compound, space group, case, functional, remark, result
CaTaAs2, R-3m, "P substituting for As, 1 in 14", r2SCAN-L, -, "near-Fermi-level density of states (DOS, window half-width ≈ 0.4 eV) 0.435 states/eV per atom"
Ag2Zn8Ga (100) surface, No. 12, thickness t = 13.4 Å, HSE06, -, calculated band-gap energy 0.00 eV
Ba2NiF6, No. 164, -, SCAN+rVV10, -, formation enthalpy -3.67 eV atom⁻¹
In5GaAs2Sb4, No. 1, -, PBE0+SOC, doubtful, calculated widest gap in the density of states around E_F 0.821 eV; calculated electronic gap between occupied and empty levels 0.821 eV
MgBePb2P4, No. 82, -, PBEsol, -, formation enthalpy -0.03 eV atom⁻¹
LiCa2NSe, P4/mmm, "Ge substituting for N, 1 in 8", r2SCAN+rVV10, doubtful: it includes the strain energy of another functional's geometry, substitution energy 4.42 eV
TaMo, -, "(001) thin film, around 11 Å thick, {110} surface in the parent cubic setting, substitutional Ti on the outermost Ta sites", HSE06, -, "near-Fermi-level density of states (DOS, window half-width ≈ 0.2 eV) 0.860 states/eV per atom"
Ca2Pt4Zn3Ga, P-4m2, "neutral Pt vacancy (site 2 of 3), 30-atom cell", r2SCAN+SOC, -, "near-Fermi-level density of states (DOS, window half-width ≈ 0.4 eV) 0.341 states/eV per atom"
WRu2Pt, No. 63, -, MACE-MPA-0 (machine-learned potential), -, incompressibility 349 GPa
Y5HfP6 (010) surface, No. 12, thickness t = 17.6 Å, r2SCAN, -, "near-Fermi-level density of states (DOS, window half-width ≈ 0.2 eV) 0.178 states/eV per atom"
NiAgCu4 (10-10) surface, No. 164, thickness t = 4.5 Å, r2SCAN, -, specific surface energy 1.56 J/m^2
CaZnIn, P31m, "Ag substituting for Zn, 1 in 9", HSE06, doubtful: it includes the strain energy of another functional's geometry, substitution energy 0.04 eV
FeSn, -, "(10-11) thin film, around 8 angstroms thick, outermost tin swapped out for lead", LDA, -, "near-Fermi-level density of states (DOS, window half-width ≈ 0.2 eV) 1.091 states/eV per atom; spin polarization around the Fermi energy -36.97 %; largest on-site spin moment 2.155 μ_B"
4H-SiC, No. 186, "Sn(C) defect (site 2 of 2), 1-in-36 replacement", HSE06, doubtful: it includes the strain energy of another functional's geometry, substitution energy 8.52 eV
Zn3Al (11-20) surface, No. 166, thickness t = 8.4 Å, LDA, -, WF 4.12 eV
Ag9Zn2Al, No. 123, "V(Ag)^{0} defect (site 3 of 4), calculated in a cell of 24 atoms", LDA, -, "near-Fermi-level density of states (DOS, window half-width ≈ 0.4 eV) 0.292 states/eV per atom"